Computed values

Q: What does r²SCAN give for Y5CN4 (I4/mmm)?
A: The net magnetization is 0.00 μB/atom.

Task: estimate the r²SCAN result for Ga2Sr2O5 (Ima2, No. 46).
Answer: net magnetization 0.00 μB/atom

Task: estimate the r²SCAN+rVV10 result for NaMgN (R3m).
Answer: net magnetization 0.00 μB/atom

Q: What does r²SCAN+D4 give for Hf4C2NCl2 (P-3m1, No. 164)?
A: The net magnetization is 0.00 μB/atom.

Task: estimate the r²SCAN result for IrPtO2 (R-3m, No. 166).
Answer: net magnetization 0.00 μB/atom

Task: estimate the vdW-DF3-opt2 result for Ta3S4 (P6_3/m, No. 176).
Answer: net magnetization 0.00 μB/atom

Task: estimate the r²SCAN result for WBaS4 (I4_1/a, No. 88).
Answer: net magnetization 0.00 μB/atom

Q: What does r²SCAN give for ZnSi2C2 (R3m, No. 160)?
A: The net magnetization is 0.00 μB/atom.

Task: estimate the r²SCAN result for GaLiAs (P-3m1, No. 164).
Answer: net magnetization 0.00 μB/atom

Task: estimate the optB86b-vdW result for SnTe2 (P-3m1, No. 164).
Answer: net magnetization 0.00 μB/atom

Task: estimate the r²SCAN result for Fe2CsGeAs (I4mm, No. 107).
Answer: net magnetization 0.00 μB/atom

Task: estimate the r²SCAN+rVV10 result for TlBO2 (R-3, No. 148).
Answer: net magnetization 0.00 μB/atom

Q: What does r²SCAN give for PbAs2O6 (P63/mcm)?
A: The net magnetization is 0.00 μB/atom.

Q: What does r²SCAN+rVV10 give for AuIn4Te2 (P-3m1)?
A: The net magnetization is 0.00 μB/atom.

Q: What does r²SCAN give for BaTa4O6 (P4/mmm)?
A: The net magnetization is 0.00 μB/atom.

Q: What does r²SCAN give for Ti2CN (I4_1/amd, No. 141)?
A: The net magnetization is 0.00 μB/atom.

Q: What does r²SCAN+rVV10 give for Be2CoTe3 (Imm2)?
A: The net magnetization is 0.00 μB/atom.

Q: What does r²SCAN give for Cd2Ge3TeS5 (Cc, No. 9)?
A: The net magnetization is 0.00 μB/atom.

Q: What does r²SCAN give for BiMn (P6_3/mmc, No. 194)?
A: The net magnetization is 2.02 μB/atom.
In experiments on BiMn (NiAs type, P63/mmc), the saturation moment per atom is 1.98 μB (annealed above 200 C).

Task: estimate the r²SCAN result for KAsP2O7 (P-1, No. 2).
Answer: net magnetization 0.00 μB/atom

Task: estimate the r²SCAN+rVV10 result for BN (F-43m, No. 216).
Answer: net magnetization 0.00 μB/atom

Task: estimate the r²SCAN result for Si26C27P (F-43m, No. 216).
Answer: net magnetization 0.00 μB/atom

Q: What does r²SCAN+rVV10 give for defect chalcopyrite HgGa2S4 (I-4)?
A: The net magnetization is 0.00 μB/atom.

Q: What does r²SCAN give for Pt5Ba (P6/mmm, No. 191)?
A: The net magnetization is 0.00 μB/atom.

Q: What does r²SCAN give for FePrO4 (Cmc2_1, No. 36) (remark: 4f moments left out)?
A: The net magnetization is 0.00 μB/atom.

Q: What does r²SCAN give for Fe6MnGe2 (P-3m1, No. 164)?
A: The net magnetization is 0.00 μB/atom.

Q: What does r²SCAN+U give for Cu2CaO3 (Cmmm, No. 65)?
A: The net magnetization is 0.00 μB/atom.

Q: What does r²SCAN give for Nb3ScN4 (Pm-3m, No. 221)?
A: The net magnetization is 0.00 μB/atom.

Q: What does r²SCAN give for Nd3ON2 (P-3m1) (remark: 4f moments left out)?
A: The net magnetization is 0.00 μB/atom.

Q: What does r²SCAN give for MnMgSi (Pnma, No. 62)?
A: The net magnetization is 0.00 μB/atom.

Task: estimate the r²SCAN result for Hf5Ge3C (P6_3/mcm, No. 193).
Answer: net magnetization 0.00 μB/atom

Task: estimate the r²SCAN result for Ba7Ir6O19 (C2/m).
Answer: net magnetization 0.00 μB/atom